{"compound": "dissociation of adsorbed Al(CH3)2Cl2 into Al(CH3)2Cl* and Cl* on Al-terminated Al3Ta(110)", "method": "harmonic transition-state theory on optB88-vdW//rev-vdW-DF2", "remark": "the same calculation in rev-vdW-DF2 missed its lab check on barriers; an earlier saddle may be higher", "log10 of the forward rate constant in s⁻¹ (200 °C)": 6.6, "log10 of the forward rate constant in s⁻¹ (300 °C)": 7.7, "log10 of the forward rate constant in s⁻¹ (400 °C)": 8.5, "log10 of the backward rate constant in s⁻¹ (300 °C, per site at unit coverages)": 7.7}
{"compound": "the reaction SiBrCl3* → SiCl3* + Br* on Si-terminated C49-TiSi2(021) (axes a < c < b)", "method": "harmonic transition-state theory on rev-vdW-DF2", "remark": "this method missed its lab check on barriers; the saddle is mainly another motion than the bond's breaking", "log10 of the forward rate constant in s⁻¹ (200 °C)": 7.2, "log10 of the forward rate constant in s⁻¹ (300 °C)": 8.1, "log10 of the forward rate constant in s⁻¹ (400 °C)": 8.7, "log10 of the backward rate constant in s⁻¹ (300 °C, per site at unit coverages)": -3.6, "log10 of the reaction probability per collision from the gas (300 °C)": -5.5}
{"compound": "reaction step from MoO2F2* and Si(CH3)3* to MoO2F* and SiF(CH3)3* on the Mo(110) facet", "method": "harmonic transition-state theory on r2SCAN+rVV10//rev-vdW-DF2", "remark": "the same calculation in rev-vdW-DF2 missed its lab check on barriers; a lower minimum lies just before the saddle; only an estimate, as no saddle converged; further bonds break past the saddle", "log10 of the forward rate constant in s⁻¹ (200 °C, per site at unit coverages)": -1.5, "log10 of the forward rate constant in s⁻¹ (300 °C, per site at unit coverages)": 1.2, "log10 of the forward rate constant in s⁻¹ (400 °C, per site at unit coverages)": 3.0}
{"compound": "reaction Ru(dmbd)(CO)* → Ru(dmbd)* + CO* on Ru(10-15)", "system": "dmbd: 2,3-dimethylbutadiene", "method": "harmonic transition-state theory on RPBE//rev-vdW-DF2", "log10 of the forward rate constant in s⁻¹ (200 °C)": 11.8, "log10 of the forward rate constant in s⁻¹ (300 °C)": 12.1, "log10 of the forward rate constant in s⁻¹ (400 °C)": 12.4, "log10 of the backward rate constant in s⁻¹ (300 °C, per site at unit coverages)": 12.6}
{"compound": "surface reaction CH3CH* + O* ⟶ CH3C* + OH* on the Ir(211) slab", "method": "harmonic transition-state theory on rev-vdW-DF2", "remark": "this method missed its lab check on barriers", "log10 of the forward rate constant in s⁻¹ (200 °C, per site at unit coverages)": -4.4, "log10 of the forward rate constant in s⁻¹ (300 °C, per site at unit coverages)": -1.5, "log10 of the forward rate constant in s⁻¹ (400 °C, per site at unit coverages)": 0.6, "log10 of the backward rate constant in s⁻¹ (300 °C, per site at unit coverages)": -3.7}
{"compound": "CH2C(CH2)NCCH2(a) → CH2C(CH2)N(a) + CH2C(a), θ-CuAl2(001), Al termination", "method": "harmonic transition-state theory on RPBE//rev-vdW-DF2", "remark": "the surface itself rearranges", "log10 of the forward rate constant in s⁻¹ (200 °C)": 1.6, "log10 of the forward rate constant in s⁻¹ (300 °C)": 3.6, "log10 of the forward rate constant in s⁻¹ (400 °C)": 5.0, "log10 of the backward rate constant in s⁻¹ (300 °C, per site at unit coverages)": -2.5}
{"compound": "elementary step SiF3N(CH3)2* → N(CH3)2* + SiF3* on Si-terminated PtSi(011) (b < a < c setting)", "method": "harmonic transition-state theory on optB88-vdW//rev-vdW-DF2", "remark": "the same calculation in rev-vdW-DF2 missed its lab check on barriers", "log10 of the forward rate constant in s⁻¹ (200 °C)": 8.7, "log10 of the forward rate constant in s⁻¹ (300 °C)": 9.3, "log10 of the forward rate constant in s⁻¹ (400 °C)": 9.7, "log10 of the backward rate constant in s⁻¹ (300 °C, per site at unit coverages)": 0.2, "log10 of the reaction probability per collision from the gas (300 °C)": -1.8}
{"compound": "the reaction SiH3SiH* → SiH3* + SiH* on Si-terminated Mo3Si(110)", "method": "harmonic transition-state theory on RPBE//rev-vdW-DF2", "remark": "an adsorbate has partly split", "log10 of the forward rate constant in s⁻¹ (200 °C)": 7.8, "log10 of the forward rate constant in s⁻¹ (300 °C)": 8.7, "log10 of the forward rate constant in s⁻¹ (400 °C)": 9.3}